First-principles data

ordered In0.25Al0.75P in No. 215, Au_{Al}, an ordered alloy / HSE06 / PL FWHM (300 K, hole capture, initial charge -2) 0.25 eV
an extra Mn atom in organosilicate glass (SiCOH) with CH2 as a quarter of its bridges, mean over cells' lowest sites / r²SCAN+rVV10 on r²SCAN geometries (remark: not checked against measurements; the glass is a bond-switching model) / charge-state transition level (2+/1+) referenced to the VBM 2.00 eV / charge-state transition level (1+/0) referenced to the VBM 2.26 eV
Rh(acac)3(ads) → Rh(CH3C(O)CHC(CH2)O)(acac)2(ads) + H(ads) on NH-precovered Rh(211) (5.6 NH/nm²), 1.78 nm² cell, acac: acetylacetonate / rev-vdW-DF2 (remark: this method missed its lab check on clean surfaces' barriers; any barrier to entering the layer is left out) / transition-state energy relative to the gas-phase reactant -0.67 eV
A-lanthanum oxide, Ge_{La}–Al_{La} complex, charge -1, atom: O with 1 Al at 1.83 Å, 1 Ge at 1.98 Å and 2 La at 2.57 Å, 1.8 Å from the defect / HSE06 ΔSCF on r²SCAN geometries (remark: such values missed their lab check) / O 1s binding energy shift with respect to the corresponding site in the pristine bulk 0.70 eV / O 1s core-level binding energy shift relative to the average over O sites in the perfect crystal 0.83 eV
amorphous 5:1:3 indium-gallium-zinc oxide, O atom (bonded to 2 In and 2 Zn at 2.00 to 2.20 Å), defect-free, quenched sample 6 / HSE06 on r²SCAN geometries (remark: such values missed their lab check; a learned potential made the glass) / ¹⁷O quadrupolar coupling constant C_Q 2.22 MHz
amorphous 1:3:2 indium-gallium-zinc oxide, O atom (bonded to 1 In and 2 Ga; to 1 In, 2 Ga and 1 Zn without the defect; 3.23 Å from the defect) at interstitial H (charge -1; as H on metal; nearest metals In at 1.8 Å, In at 2.3 Å, Ga at 2.4 Å, Ga at 2.7 Å and Ga at 3.1 Å) / r2SCAN (remark: such values missed their lab check; a learned potential made the glass; usually not the lowest form at this charge; includes a lasting rearrangement of the glass) / ¹⁷O quadrupolar coupling constant C_Q 4.23 MHz / asymmetry parameter η of the electric field gradient tensor 0.59
hydroxylated monoclinic HfO2(-111) with 2.3 terminal OH and 2.3 bridging OH per nm², one impact of a neutral 50 eV Ar atom, incident along the normal, aimed at a point 0.1 Å from the highest Hf atom, on a line that passes 1.78 Å from O 0.7 Å below the top and 0.10 Å from Hf 1.7 Å below the top, slab at 0 K, depths below the host's highest atom, negative above it / r²SCAN molecular dynamics (remark: the pseudopotentials make the closest collision's repulsion too high; one trajectory, not a mean) / distance from the projectile to the nearest atom at 26.7 fs 1.67 Å / distance from the projectile to the nearest atom at 34.1 fs 2.69 Å / distance from the projectile to the nearest atom at 40.5 fs 2.91 Å / distance from the projectile to the nearest atom at 46.9 fs 3.11 Å
reaction HCl* → Cl* + H* on Al-terminated γ-TiAl(110) precovered with 11.0 Cl per nm², 1.37 nm² cell / optB88-vdW//rev-vdW-DF2 (remark: the same calculation in rev-vdW-DF2 missed its lab check on clean surfaces' barriers; the layer has a lower arrangement that the search missed; the surface itself rearranges; counts from the reactant's rearranged layer; the top may be too high, as its layer is in a higher form than the reactant's; may include a further rebuilding of the surface; the layer is metastable) / transition-state energy relative to the gas-phase reactant 2.18 eV / TS energy shift, covered minus clean surface, gas-referenced 2.37 eV
gaseous CoCp(thf)⁺, quartet, cation of: (cyclopentadienyl)(tetrahydrofuran)cobalt / ωB97M-V//ωB97X-D3(BJ) (remark: the doublet is spin-contaminated, so the true gap may differ much) / electronic spin-state splitting E_doublet − E_quartet 0.57 eV
reaction Ru(EtCp)(dmpd)* → Ru(EtCp)* + dmpd* on Ru(0001) precovered with 7.5 CO per nm², 1.59 nm² cell, dmpd: 2,4-dimethylpentadienyl / harmonic transition-state theory on r²SCAN+rVV10//rev-vdW-DF2 (remark: the same calculation in rev-vdW-DF2 missed its lab check on clean surfaces' barriers; the barrier may be too high, as the path starts above the reactants' lowest state; any barrier to entering the layer is left out; DFT didn't follow the whole path; may be too fast, as any rise to the separated fragments isn't counted) / base-10 logarithm of the reaction probability per incident gas molecule at 300 °C, if not blocked by the layer -0.4
Si–O bond cleavage in Si(OH)F2-OSi(OH)3 (SiO2 cluster model) by HO2⁻ in aqueous solution with the anion's O–O bond left intact, 3 further explicit waters, etchant at 1 mol/L, associative path / ωB97M-V/SMD//B3LYP-D4 (remark: this method missed its lab check) / G_rel of the reactant complex (RC) at 25 °C, with the infinitely separated reactants set to zero -45.9 kJ mol⁻¹ / activation free energy ΔG‡ from the isolated reactants to TS1 at 25 °C (H transfer with formation of the Si-O bond) -5.9 kJ mol⁻¹ / relative free energy ΔG of the adduct IM1 at 25 °C (separated reactants taken as zero) -46.1 kJ mol⁻¹ / Gibbs energy of the Si–O bond-forming transition state (TS2) at 25 °C measured from the reactants at infinite separation -9.3 kJ mol⁻¹ / Gibbs free energy of the second intermediate (adduct) relative to the separated reactants at 25 °C -16.8 kJ mol⁻¹ / G(TS3, 3 H transfers) − ΣG(isolated reactants) at 25 °C 16.0 kJ mol⁻¹
the aqueous cleavage of the Ga-As bond of Ga(OH)2(H2O)-AsH2 (a cluster model of GaAs) by HF, 4 further explicit waters, etchant at 1 mol/L, a path on which the metal first binds the new group / PBE0-D3(BJ)/SMD//B3LYP-D4 (remark: this method missed its lab check; the change with temperature is unreliable; the metal has fewer neighbors than in many solids, so may react far more easily than its film; the metal may hold too few waters; ωB97M-V's barriers on metals are below measured ones) / log10 of the reaction rate per bond in 1/s from the Eyring equation at 80 °C with 1 M etchant 2.3
Ga vacancy near the interface of coherently strained Al0.5Ga0.5N on GaN(0001), 3.6 Å into the GaN from interface 1, the Ga face, (0001), of GaN against Al0.5Ga0.5N, at a site bonded to 4 N, Fermi level at the VBM of GaN, against α-Ga / HSE06 (remark: one site in one model; the defect moves or rebonds away from this site; a hybrid's energy for a metal is a doubtful reference; not checked against measurements) / formation energy (q = +3) 5.27 eV / formation energy (q = +2) 6.20 eV
Ga on As's site near the interface of HfO2 on GaAs(110), 5.2 Å into the GaAs from interface 1, the upper (110) face of GaAs against HfO2, at a site bonded to 4 Ga / HSE06 (remark: one site in one model; one charge is only metastable; its depth differs with its charge; this method missed its lab check) / +2/+1 CTL relative to the GaAs VBM -0.11 eV / depth of the (+2/+1) level below the GaAs conduction band minimum 1.36 eV / defect level (+2/+1) above EV of a-HfO2 3.32 eV / CTL (+2/+1) depth below the a-HfO2 CBM 2.24 eV
shorted parallel-plate capacitor made of (0001)-oriented WZ Al0.67Sc0.33N and (111)-oriented, titanium-terminated TiN electrodes, 8 cation planes thick, ordered alloy with zigzag chains of the rarer cation, rock-salt TiN strained to fit the film, abrupt single-domain model, polarized from bottom to top, with one added N atom in the bottom electrode, one per 55 Å², neutral cell, planes counted from the interface that the polarization points away from / r²SCAN+rVV10 (remark: not checked against measurements; the electrode is strained by up to 5.6%; an electrode reconstructed; the added atom left the layer that it was put in) / local cation–anion polar displacement normal to the interface at cation plane 1 1.08 Å / local cation–anion polar displacement normal to the interface at cation plane 2 0.98 Å / local cation–anion polar displacement normal to the interface at cation plane 3 0.96 Å / local cation–anion polar displacement normal to the interface at cation plane 4 0.96 Å / local cation–anion polar displacement normal to the interface at cation plane 5 0.96 Å / local cation–anion polar displacement normal to the interface at cation plane 6 0.96 Å
alpha-alumina in No. 167, V_{O}–C_{O} complex, net spin 0 μB at charge +2 and 1 μB at charge +1, in a metastable form at charge +2 / r2SCAN (remark: this method missed its lab check) / charge-state transition level (2+/1+) referenced to the VBM 1.69 eV / charge-state transition level (2+/1+) under the CBM 5.46 eV
freestanding (001)-oriented Hf0.5Zr0.5O2 thin film 6 cation layers thick, cut from the ferroelectric orthorhombic Pca2_1 phase, polar axis c, Hf and Zr in alternate planes, with 1 HCl taken up on each face per 26 Å² cell, faces named by its polarization as cut / LDA on r²SCAN+rVV10 geometries (remark: not checked against measurements; the film left that phase as it relaxed, and what it became depends on the search) / slab energy in excess of the bulk crystal and free HCl at 0 K, divided by the total area of both surfaces 0.306 J/m^2 / E_rel w.r.t. monoclinic P21/c bulk and HCl(g) at 0 K 128.0 meV per cation
HfF4(100) with one added HfF4 unit, reaction HfI2* + F* + HI(g) → HfI3* + HF(g) at the added Hf atom (originally bonded to 6 F), 1.52 nm² cell / RPBE//r²SCAN+rVV10 (remark: not checked against measurements) / reaction energy for uptake of the ligand 0.60 eV
Au (gold) in No. 225, iron impurity atoms dissolved / PBEsol on r²SCAN geometries (remark: the same calculation in r2SCAN missed its lab check on differences between solutes) / activation energy for vacancy-mediated diffusion at equilibrium, referenced to the most stable site 1.60 eV
SiH2Cl2(ads) → SiHCl2(ads) + H(ads) on Si-terminated IrSi(011), axes b < a < c, at an Si precoverage of 7.6 nm⁻², 1.57 nm² cell / r²SCAN+rVV10//rev-vdW-DF2 (remark: the same calculation in rev-vdW-DF2 missed its lab check on clean surfaces' barriers; a pose with a barely broken bond is lower; an adsorbed state may be short-lived) / reverse barrier height, Eb,rev, from products at infinite separation on the surface 1.36 eV
the gas-phase protolysis Ti(CH3)2Cp2 + HI → Ti(CH3)2CpI + CpH / ωB97X-D3(BJ) / TS entropy at 298 K and 1 bar relative to separated reactants (singlet pathway, step 2 of 2) -139.9 J/(mol K) / zero-point vibrational energy (ZPVE) of the transition state relative to the separated reactants for singlet step 2 of 2 11.4 kJ mol⁻¹
magnesium aluminate spinel, Mn_{Mg} / r2SCAN / nearest-neighbor Mn-O distance (charge state +3) 1.72 Å / manganese displacement from the lattice site in the +3 charge state 0.01 Å / nearest-neighbor Mn-O distance (charge state 0) 2.00 Å / manganese displacement from the lattice site in the 0 charge state 0.00 Å
fluorinated rutile GeO2(110), with 5.6 terminal F and 5.6 bridging F per nm², after adsorbing 7.5 HF per nm², reaction HF(g) → HF(surface, split or whole), 1.07 nm² cell / r²SCAN+rVV10 (remark: not checked against measurements; a rebuilt layer, which a real surface needn't reach; sensitive to the slab's thickness) / mean differential reaction energy over the range from zero to this coverage -0.77 eV / mean ΔE_rxn from 5.6 nm⁻² up to this coverage -1.17 eV
the reaction cyclo[CH2CH2CH2CH2CH2CH2]* → cyclo[CH2CH2CH2CH2CH2CH]* + H* on Si-terminated C49-TiSi2(021) (axes a < c < b) / RPBE//rev-vdW-DF2 / transition-state energy relative to the gas-phase reactant 2.02 eV
the aqueous reaction H2O2 + H16Ge10O2 (SMILES [OH][Ge]1([OH])[GeH]2[GeH2][GeH]3[GeH2][GeH]([GeH2]2)[GeH2][GeH]1[GeH2]3) → H2O + H16Ge10O3 (SMILES [OH][Ge]1([OH])[O][GeH]2[GeH2][GeH]3[GeH2][GeH]([GeH2]2)[GeH2][GeH]1[GeH2]3), undissociated molecules at 1 mol/L in pure water, no explicit solvent / r²SCAN-D4/SMD//B3LYP-D4 (remark: checked against only a few measurements) / Gibbs free energy of reaction at 25 °C -358.6 kJ mol⁻¹
AlTi2N in No. 194, vacancy-mediated Cd diffusion, on Al's site, paired with a vacancy of Al / PBEsol on r²SCAN geometries (remark: not checked against measurements) / solute–vacancy binding energy (positive = attractive) 0.04 eV
amorphous In-Ga-Zn oxide (In:Ga:Zn = 3:1:1), In atom (bonded to 5 O; 3.57 Å from the defect) at an O vacancy (charge 0; the missing O was bonded to 3 In; nearest metals In at 1.7 Å, In at 1.9 Å, In at 2.0 Å, In at 3.6 Å and Zn at 3.7 Å) / r2SCAN (remark: such values missed their lab check, which had only other elements; a learned potential made the glass) / ¹¹⁵In nuclear quadrupole coupling constant (C_Q) -204 MHz / asymmetry parameter η of the electric field gradient tensor 0.39
monoclinic gallium oxide, Li_{Ga}–Be_{Ga} complex, charge -2, spin 1/2, on the Ga site with 4 O at a mean 1.84 Å and the Ga site with 6 O at a mean 2.00 Å, about C1 symmetry, nucleus: Be with 4 O at 1.63 to 1.74 Å, part of the defect, 1.69 Å from the atom with the most spin / DD-PBE0 on HSE06 geometries / ⁹Be isotropic hyperfine interaction constant a 3.98 MHz / ⁹Be dipolar HFC constant A_dip (A∥ = A_iso + 2A_dip) -1.45 MHz / beryllium-9 nuclear quadrupole coupling constant (NQCC) 0.61 MHz / spin density integrated over the atom's Voronoi cell -0.009 electrons
hydrogen interstitial defect in amorphous In-Ga-Sn oxide of metal composition In:Ga:Sn = 4:1:1, 155-atom sample no. 3 / r²SCAN + transition-state theory (remark: a learned potential made the glass; the activation energy is too high, to judge by measurements on In-Ga-Zn oxides; the highest saddle's energy is only estimated) / log10 of the defect diffusion coefficient in cm²/s for charge state +1 at 100 °C -18.7 / log10 of the defect diffusion coefficient in cm²/s for charge state +1 at 200 °C -15.2 / log10 of the defect diffusion coefficient in cm²/s for charge state +1 at 300 °C -12.9 / log10 of the defect diffusion coefficient in cm²/s for charge state +1 at 400 °C -11.3
SiH3Cl on EtCp-covered Co/Si-terminated CoSi(100) (1.9 EtCp per nm²), 1.56 nm² cell / rev-vdW-DF2 (remark: this method missed its lab check on clean surfaces; it may split as it lands) / adsorption energy (negative values indicate binding) -1.64 eV
Zn on Si's site near the interface of amorphous SiO2 on amorphous InGaZnO4, 2.1 Å into the amorphous SiO2 from interface 2, at a site bonded to 4 O / HSE06 (remark: one site in one model; includes a wider rearrangement of the stack; involves a charge at which the stack's own anions bond to each other; not converged with the cell's size; this method missed its lab check) / effective correlation energy U_eff at charge state 0 2.71 eV / effective correlation energy U_eff at charge state -1 -0.07 eV
amorphous 3:2:1 indium-gallium-zinc oxide, O atom (bonded to 3 Ga; 2.67 Å from the defect) at interstitial H (charge -1; as H on metal; nearest metals Ga at 1.6 Å, Zn at 1.8 Å, Ga at 2.9 Å, Ga at 3.2 Å and In at 3.4 Å) / LAK on r²SCAN geometries (remark: such values missed their lab check; a learned potential made the glass; usually not the lowest form at this charge) / ¹⁷O quadrupolar coupling constant C_Q 5.93 MHz